Calculated properties

Calculations on RhSr2 in Fm-3m with r²SCAN yield a V/N of 32 Å^3/atom.

Calculations on Fe3Cu in Pm-3m with r²SCAN yield a net magnetization of 2.1 μ_B/atom.